Simulation summary

We ran rigid-ion Morse (force field) on SnO2 (tin oxide) [Fd-3m, No. 227] (applied [110]–[001] shear of +3%) and found that its E(ε) − E(0) is 3.131 meV atom⁻¹ and its shear stress component is 2.220 GPa.
We ran rev-vdW-DF2 on GeSb2SeTe3 [Pm] (-3% biaxial strain in the (001) plane) and found that its E(ε) − E(0) is 12.93 meV atom⁻¹ and its average in-plane normal stress (+ tensile, − compressive) is -2.333 GPa.
We ran PET-OMat-S (machine-learned potential) on Ni2SnSb (nickel tin antimonide) [P-6m2, No. 187] ((11-20)-plane biaxial strain: +2.25%) and found that its E(ε) − E(0) is 7.275 meV atom⁻¹ and its average in-plane normal stress (+ tensile, − compressive) is 2.865 GPa.
We ran PBEsol on RbLiSe (rubidium lithium selenide) [P4/nmm, No. 129] ([100] axis strained uniaxially by -2.4%) and found that its E(ε) − E(0) is 1.998 meV atom⁻¹ and its tension-positive uniaxial stress is -1.006 GPa.